{"formula": "CuMg2O3", "sg": "C2/m", "case": "(20-1) facet, terminated by O over Mg, from the bulk band edges", "xc": "HSE06", "VBM depth below vacuum [eV]": 5.4}
{"formula": "germanium (Ge)", "case": "interstitial Ca (Ca(i)) diffusion, diamond-cubic, q=+2", "xc": "HSE06", "energy barrier for migration in three dimensions [eV]": 1.46}
{"formula": "silicon monophosphide (SiP)", "sg": "R-3m", "case": "(0001) facet, terminated by P over Si, from the bulk band edges", "xc": "r2SCAN+rVV10", "VBM depth below vacuum [eV]": 5.0}
{"formula": "wolframite-type scandium orthotantalate", "sg": "P2/c", "xc": "r2SCAN", "cohesive energy per atom with spin-orbit coupling (SOC) [eV per atom]": 7.29}
{"formula": "tellurium(IV) oxide (TeO2)", "sg": "P-1", "case": "(100) facet, terminated by TeO over O, from the bulk band edges", "xc": "HSE06", "VBM depth below vacuum [eV]": 6.3}
{"formula": "MnSc2TeO8", "sg": "Cmmm", "case": "(010) surface, ending in 2 O over MnSc2TeO4, from the bulk band edges", "xc": "HSE06", "VBM depth below vacuum [eV]": 8.5}
{"formula": "CrFe2Rh", "sg": "I4/mmm", "xc": "r2SCAN", "minimum Cr–Rh interatomic distance [angstrom]": 2.63, "Fe–Fe nearest-neighbor distance [angstrom]": 2.63}
{"formula": "arsenopyrite-type RuSbS", "case": "Br at the S position", "xc": "HSE06", "trap level E_t − E_v (+/0) [eV]": 0.81, "trap depth E_c − E_t (+/0) [eV]": 0.73, "trap level E_t − E_v (0/-) [eV]": 1.06, "trap depth E_c − E_t (0/-) [eV]": 0.48}
{"formula": "triclinic cobalt(II) metavanadate", "case": "(110) facet, terminated by O over half a layer of O, O, V and V2O2, from the bulk band edges", "xc": "HSE06", "electron affinity (EA) [eV]": 5.8}
{"formula": "Sc6TeO12", "sg": "R-3", "case": "Sc self-interstitial, at the allowed chemical potentials that minimize its formation energy", "xc": "r2SCAN with HSE06 band edges", "remark": "further charges may be stable", "defect formation energy of the +3 charge state for E_F at the valence band edge [eV]": -3.65, "defect formation energy of the +1 charge state for E_F at the valence band edge [eV]": 3.13}
{"formula": "anatase TiO2", "sg": "I41/amd", "case": "O vacancy", "xc": "HSE06", "remark": "shallow levels aren't counted", "stable charge state for all Fermi levels in the gap [e]": 2}
{"formula": "Ag2HgSnTe3S", "sg": "Cm", "case": "Hg vacancy", "xc": "DD-RSH-CAM", "remark": "further charges may be stable", "trap level E_t − E_v (0/2-) [eV]": 0.35, "trap depth E_c − E_t (0/2-) [eV]": 0.30}
{"formula": "NiCo3Se8", "sg": "C2/m", "xc": "r2SCAN+rVV10", "exfoliation energy (E_exf) [meV/Å^2]": 36.3, "exfoliation energy [meV/atom]": 128, "exfoliation energy without layer relaxation [meV/Å^2]": 47.9, "exfoliation energy from a more stable stacking [meV/Å^2]": 36.8, "N(E_F) of the monolayer [per eV per atom]": 0.56}
{"formula": "Ba2TmNbO6", "sg": "Fm-3m", "case": "Nb on Tm's site", "xc": "HSE06", "remark": "further charges may be stable; 4f levels left out", "trap level E_t − E_v (2+/+) [eV]": 3.98, "trap depth E_c − E_t (2+/+) [eV]": 0.52, "trap level E_t − E_v (+/-) [eV]": 4.04, "trap depth E_c − E_t (+/-) [eV]": 0.45}
{"formula": "rock-salt lanthanum monophosphide", "sg": "Fm-3m", "case": "interstitial Li", "xc": "HSE06", "trap level E_t − E_v (+/0) [eV]": 0.13, "trap depth E_c − E_t (+/0) [eV]": 0.00}
{"formula": "CaMg2Sb2", "sg": "P-3m1", "case": "(0001) facet, terminated by Mg over Sb, from the bulk band edges", "xc": "HSE06", "VBM depth below vacuum [eV]": 3.9}